Compound, Space group, Case, Functional, Remark, Result
zinc blende SiGe, -, "substitutional Ru impurity at the Si site, an ordered alloy, in its lowest form at each charge", DD-r²SCAN, the same atoms are lower as another defect; not checked against measurements, "(0/-) level relative to the valence band maximum 1.06 eV; d(ET − EV)/dp, 0/-1 level 4 meV/GPa; d[EC − ε(0/-1)]/dP -21 meV/GPa"
rhombohedral indium gallium zinc oxide, R3m, substitutional Ir impurity at the Ga site, r²SCAN with HSE06 band edges, "spin-orbit coupling matters here, and is left out; less sure for a partly filled d or f shell; the host's gap may be too narrow", (2+/+) level relative to the valence band maximum 1.08 eV; (2+/+) level's depth below the conduction band minimum 1.95 eV; (+/0) level relative to the valence band maximum 1.98 eV; (+/0) level's depth below the conduction band minimum 1.04 eV; (0/-) level relative to the valence band maximum 2.88 eV; (0/-) level's depth below the conduction band minimum 0.15 eV
zinc blende cadmium sulfide, -, substitutional Si impurity at the S site, DFT-HSE06, -, (4+/2+) level relative to the valence band maximum 0.91 eV; (4+/2+) level's depth below the conduction band minimum 1.20 eV; (2+/0) level relative to the valence band maximum 1.26 eV; (2+/0) level's depth below the conduction band minimum 0.84 eV; (0/-) level relative to the valence band maximum 1.66 eV; (0/-) level's depth below the conduction band minimum 0.45 eV
zinc blende gallium arsenide, -, substitutional K impurity at the Ga site, DFT-HSE06, "spin-orbit coupling matters here, and is left out; a charge may not be stable", (-/2-) level relative to the valence band maximum 0.73 eV; (-/2-) level's depth below the conduction band minimum 0.62 eV
O_ad on free-standing ML 2H-WTe₂, -, -, r²SCAN+rVV10, the same atoms are lower as another defect; such values missed their lab check, (0/-) level relative to the valence band maximum 1.38 eV; (0/-) level's depth below the conduction band minimum -0.20 eV; (0/-1) charge transition level relative to the vacuum level -3.50 eV
interstitial oxygen in amorphous gallium zinc oxide (Ga:Zn = 2:1), -, "at a site where it rests at charge 0 as a peroxide ion, with O bonded to Ga at 1.89 Å, Zn at 2.22 Å, and O bonded to Ga at 1.86 Å, Zn at 2.05 Å", DFT-HSE06, "a learned potential made the glass; not checked against measurements, and a related check on crystals missed; one site in one model", (0/2-) level relative to the valence band maximum 1.64 eV
monoclinic HZO, P2₁, "substitutional Ti impurity at the Hf site, an ordered alloy", r²SCAN with HSE06 band edges, less sure for a partly filled d or f shell; the carriers may be the host's own; a charge may not be stable; the host's gap may be too narrow; this method missed its lab check, (2+/0) level relative to the valence band maximum 0.82 eV; (2+/0) level's depth below the conduction band minimum 4.89 eV
wurtzite indium nitride, P6₃mc, substitutional Ge impurity at the In site, HSE06 + a hydrogenic model with r²SCAN's band mass, an unsure finite-size correction; this method missed its lab check, (+/0) level relative to the valence band maximum 0.68 eV; (+/0) level's depth below the conduction band minimum 0.00 eV
Bi adsorbed on free-standing monolayer 1T-SnSe₂, -, -, DFT-HSE06, "a shallow level, mostly set by the cell's size; depends on the cell's size; such values missed their lab check", (+/0) level relative to the valence band maximum 1.16 eV; (+/0) level's depth below the conduction band minimum 0.37 eV; (+1/0) charge transition level relative to the vacuum level -5.42 eV
"nitrogen incorporated in place of oxygen in an amorphous oxide of In, Ga and Zn in the atomic ratio 1:2:1", -, "at an O site originally bonded to Ga at 1.88 Å, Ga at 1.93 Å, Ga at 1.98 Å", DFT-HSE06, "a learned potential made the glass; not checked against measurements, and a related check on crystals missed; one site in one model; includes a lasting rearrangement of the glass", (+/-) level relative to the valence band maximum 1.74 eV
cubic indium aluminum arsenide (In₃AlAs₄), P4̄3m, "substitutional H impurity at the As site, an ordered alloy", r²SCAN+rVV10 with HSE06 band edges, "spin-orbit coupling matters here, and is left out", (2+/0) level relative to the valence band maximum 0.39 eV; (2+/0) level's depth below the conduction band minimum 0.65 eV
N-site Au substitutional in a freestanding hexagonal BN sheet, -, -, dielectric-dependent range-separated hybrid r²SCAN, such values missed their lab check, (2+/+) level relative to the valence band maximum 0.24 eV; (+2/+1) charge transition level relative to the vacuum level -7.60 eV; (+/0) level relative to the valence band maximum 2.85 eV; (+1/0) charge transition level relative to the vacuum level -4.99 eV; (0/-) level relative to the valence band maximum 6.42 eV; (0/-1) charge transition level relative to the vacuum level -1.42 eV